Simulation summary

Compound, Space group, Method, Reflectance (450 nm) [%], Reflectance (550 nm) [%], Reflectance (633 nm) [%], Reflectance (650 nm) [%]
Ru2ZrSi, Cmcm, r²SCAN, 53, 53, 55, 55
TaNi2Te2Se, P2_1/m, r²SCAN+rVV10, 43, 40, 40, 40
Pd3Ge, Cmcm, r²SCAN, 50, 56, 59, 60
Ir2PdZn9, P4/mmm, r²SCAN, 40, 54, 71, 73
Ca2Ir2GeSi, P4mm, r²SCAN, 39, 47, 50, 51
La2NbIr4Ge3, P-4m2, r²SCAN, 47, 44, 43, 42
Y2Au2Pb, P4_2/mnm, r²SCAN, 57, 64, 65, 65
La2MgAu3Sn4, P-4m2, r²SCAN, 53, 54, 54, 54
ScHf4S8, R-3m, r²SCAN, 29, 15, 11, 12
La4O2Se3, C2/m, r²SCAN, 16, 12, 11, 12
Ru2Rh, Cmcm, r²SCAN, 73, 73, 71, 71
Ag4Se, I4/m, r²SCAN, 46, 43, 45, 44